First-principles data

Task: estimate the r2SCAN+rVV10 shifted to the HSE06 gap result for Cs4Pr6OsI13 in C2/m.
Answer: n$_∞$ 2.52, clamped-ion dielectric permittivity ε(∞) 6.35, refractive index at 589 nm 2.47, optical birefringence (λ → ∞) 0.284, birefringence (λ = 589 nm) 0.109 and energy at which direct absorption first reaches 1 per micrometre 0.55 eV

Q: What does r2SCAN+rVV10 shifted to the HSE06 gap give for Ag$_2$Cl$_8$SrTl in P2/m, no. 10?
A: The n$_∞$ is 2.99, the clamped-ion dielectric permittivity ε(∞) is 8.92, the refractive index at 589 nm is 2.15, the optical birefringence (λ → ∞) is 2.181, the birefringence (λ = 589 nm) is 1.059 and the energy at which direct absorption first reaches 1 per micrometre is 0.70 eV.

Task: estimate the r2SCAN+rVV10 shifted to the HSE06 gap result for KAgBiCl5 in C2/c.
Answer: n$_∞$ 1.91, clamped-ion dielectric permittivity ε(∞) 3.64, refractive index at 589 nm 1.97, optical birefringence (λ → ∞) 0.045, birefringence (λ = 589 nm) 0.053 and Abbe coefficient 19

Q: What does r2SCAN+rVV10 shifted to the HSE06 gap give for YAgSnTe3 in Cmcm?
A: The n$_∞$ is 3.74, the clamped-ion dielectric permittivity ε(∞) is 14.0, the refractive index at 589 nm is 5.24, the optical birefringence (λ → ∞) is 0.307, the birefringence (λ = 589 nm) is 0.807 and the energy at which direct absorption first reaches 1 per micrometre is 1.63 eV.

Task: estimate the r2SCAN+rVV10 shifted to the HSE06 gap result for Br$_5$CdCsRb$_2$ in I4/mcm, no. 140.
Answer: n$_∞$ 1.73, clamped-ion dielectric permittivity ε(∞) 3.00, refractive index at 589 nm 1.77, optical birefringence (λ → ∞) 0.016, birefringence (λ = 589 nm) 0.018 and Abbe coefficient 32

Task: estimate the r2SCAN shifted to the HSE06 gap result for Ge$_7$Si$_9$ in P1, no. 1.
Answer: n$_∞$ 3.50, clamped-ion dielectric permittivity ε(∞) 12.2, refractive index at 589 nm 4.10, optical birefringence (λ → ∞) 0.008, birefringence (λ = 589 nm) 0.033 and energy at which direct absorption first reaches 1 per micrometre 2.35 eV

Q: What does r2SCAN shifted to the HSE06 gap give for CuGd$_2$RbS$_3$Se in Cmcm, no. 63?
A: The n$_∞$ is 2.42, the clamped-ion dielectric permittivity ε(∞) is 5.88, the refractive index at 589 nm is 2.64, the optical birefringence (λ → ∞) is 0.167, the birefringence (λ = 589 nm) is 0.256 and the energy at which direct absorption first reaches 1 per micrometre is 2.28 eV.

Q: What does r2SCAN+U+rVV10 shifted to the HSE06 gap give for PbFe2Cl8 in C2/m?
A: The n$_∞$ is 1.93, the clamped-ion dielectric permittivity ε(∞) is 3.71, the refractive index at 589 nm is 2.02, the optical birefringence (λ → ∞) is 0.164, the birefringence (λ = 589 nm) is 0.213 and the Abbe coefficient is 12.

Q: What does r2SCAN+rVV10 shifted to the HSE06 gap give for Sr3SbN in P63/mmc?
A: The n$_∞$ is 2.83, the clamped-ion dielectric permittivity ε(∞) is 8.02, the refractive index at 589 nm is 3.35, the optical birefringence (λ → ∞) is 0.153, the birefringence (λ = 589 nm) is 0.060 and the energy at which direct absorption first reaches 1 per micrometre is 1.57 eV.

Q: What does r2SCAN+rVV10 shifted to the HSE06 gap give for F$_4$GeSr in P4/nmm, no. 129?
A: The n$_∞$ is 1.69, the clamped-ion dielectric permittivity ε(∞) is 2.87, the refractive index at 589 nm is 1.72, the optical birefringence (λ → ∞) is 0.075, the birefringence (λ = 589 nm) is 0.087 and the Abbe coefficient is 34.

Task: estimate the r2SCAN+U+rVV10 shifted to the HSE06 gap result for molybdenum tetrafluoride (MoF$_4$) in P4$_2$/mnm, no. 136.
Answer: n$_∞$ 1.68, clamped-ion dielectric permittivity ε(∞) 2.83, refractive index at 589 nm 1.71, optical birefringence (λ → ∞) 0.089, birefringence (λ = 589 nm) 0.088 and energy at which direct absorption first reaches 1 per micrometre 4.54 eV

Q: What does r2SCAN shifted to the HSE06 gap give for Li6Ir2O7 in P-1?
A: The n$_∞$ is 2.52, the clamped-ion dielectric permittivity ε(∞) is 6.35, the refractive index at 589 nm is 2.23, the optical birefringence (λ → ∞) is 0.778, the birefringence (λ = 589 nm) is 0.782 and the energy at which direct absorption first reaches 1 per micrometre is 1.45 eV.